Computed values

Q: What does r2SCAN give for Sr9In3N2 [No. 164]?
A: The total magnetic moment per atom is 0.0 Bohr magnetons per atom.

Task: estimate the r2SCAN result for Ni15Zn4Ga [No. 123].
Answer: total magnetic moment per atom 0.3 Bohr magnetons per atom

Task: estimate the r2SCAN+U result for MnSnGeO6 [No. 102].
Answer: total magnetic moment per atom 0.3 Bohr magnetons per atom

Task: estimate the r2SCAN result for Sr2CuIrO6 [No. 87].
Answer: total magnetic moment per atom 0.0 Bohr magnetons per atom

Q: What does r2SCAN give for Pt2TiAl [No. 12]?
A: The total magnetic moment per atom is 0.0 Bohr magnetons per atom.

Q: What does r2SCAN+U give for LiCuPu2O8 [No. 65]?
A: The total magnetic moment per atom is 0.0 Bohr magnetons per atom.

Q: What does r2SCAN+rVV10 give for CaUBr6 [No. 15]?
A: The total magnetic moment per atom is 0.2 Bohr magnetons per atom.

Task: estimate the r2SCAN result for Y4FePd [No. 15].
Answer: total magnetic moment per atom 0.0 Bohr magnetons per atom